Simulation summary

tetragonal ordered SnSb₀.₈As₀.₂ [I4/mmm] by r²SCAN+rVV10 -> shortest Sn–As bond length 2.84 angstrom, shortest Sn–Sb bond length 3.00 angstrom
monoclinic CsCrP₂O₈ [C2/m] by HSE06 -> computed band-gap energy 0.4 eV
cubic Al₂Pd₆B [Fm3̄m] by r2SCAN -> average QTAIM charge of Pd -0.57 e, average QTAIM charge of Al 1.51 e, average QTAIM charge of B 0.40 e
Cs3Pb2Cl9 [P-3m1] by r²SCAN+rVV10 -> average atomic basin volume of cesium from Bader analysis 38.2 Å3, average atomic basin volume of lead from Bader analysis 19.2 Å3, average atomic basin volume of chlorine from Bader analysis 32.5 Å3
monoclinic AlNi₆La₂Si [C2/m] by r2SCAN -> Vzz(La) -4.62 ×10²¹ V/m², electric field gradient asymmetry η at the lanthanum nucleus 0.61, absolute value of the nuclear quadrupole coupling constant of lanthanum 23.0 MHz, highest ν_NQR(La) 4.74 MHz, Vzz(Al) -3.49 ×10²¹ V/m², electric field gradient asymmetry η at the aluminum nucleus 0.33
Ce2(CN2)3 [C2/m] by r2SCAN -> mean atomic volume 15 Å^3/atom
monoclinic Ti₂K₆OS₆ [P2₁/c] by r²SCAN+rVV10 -> average atomic basin volume of potassium from Bader analysis 22.4 Å3, average atomic basin volume of titanium from Bader analysis 9.8 Å3, average atomic basin volume of oxygen from Bader analysis 17.9 Å3, average atomic basin volume of sulfur from Bader analysis 40.4 Å3
orthorhombic Zn₄ZrY [Pmmm] by r2SCAN -> ωp 4.21 eV, RMS Fermi velocity 4.28 ×10⁵ m/s, ρλ 12.8 ×10⁻¹⁶ Ω m², minimum unscreened plasma frequency 3.58 eV, largest principal plasma frequency 5.03 eV, product of resistivity and electron mean free path along the most favourable axis 9.04 ×10⁻¹⁶ Ω m²